Calculated properties

initially bare TiN(100), then modified (added H: 16.8 per nm²), recoil ejection of NH3 from the surface, kick along the outward normal to the group NH3 as a whole, which has 1 N-Ti bond to the surface and whose N lies 0.49 Å below the highest atom, 0.71 nm² cell at 0 K, one trajectory after a recoil of 1.636 eV by r²SCAN molecular dynamics (remark: may be off, as the trajectory didn't conserve energy well) => vertical displacement of NH<sub>3</sub> at 13.3 fs 0.54 Å, vertical displacement of NH<sub>3</sub> at 28.3 fs 1.01 Å, vertical displacement of NH<sub>3</sub> at 49.3 fs 1.51 Å, vertical displacement of NH<sub>3</sub> at 76.3 fs 2.01 Å, vertical displacement of NH<sub>3</sub> at 106.3 fs 2.51 Å